According to DFT-HSE06, C_Sb in cubic GaSb (charge -1) has a distance from C to Ga (the 4 nearest Ga) of 2.09 Å and a stretching force constant between C and Ga (the 4 nearest Ga) of 5.7 eV/Å².